First-principles data

| crystal | case | method | remark | result |
|---|---|---|---|---|
| OH-terminated amorphous HfO2 (6.7 OH nm⁻²) | reaction O-H* + MoO2Cl2 → O-MoO2Cl* + HCl at a full inhibitor layer of bis(dimethylamino)dimethylsilane (bound by SiMe2(NMe2)2 + H* → SiC4H12N* + C2H7N; 1.7 per nm²), less one molecule per cell,, lateral cell area: 1.19 nm² | r2SCAN+rVV10 | not checked against measurements; one patch of a glass that a learned potential made | reaction energy from the separated reactants to the adsorbed products -1.08 eV; reaction energy between isolated reactants and isolated products -0.55 eV |
| amorphous MoO3 slab with a surface OH density of 4.1 per nm², modeling the native oxide on molybdenum | reaction O-H* + Ru(EtCp)(dmpd) → O-Ru(dmpd)* + EtCpH (Ru(EtCp)(dmpd) = (2,4-dimethylpentadienyl)(ethylcyclopentadienyl)ruthenium), lateral cell area: 1.46 nm² | optB88-vdW//r2SCAN+rVV10 | not checked against measurements; one patch of a glass that a learned potential made | reaction energy from the separated reactants to the adsorbed products -1.14 eV; reaction energy between isolated reactants and isolated products -0.07 eV; by-product desorption energy 1.07 eV |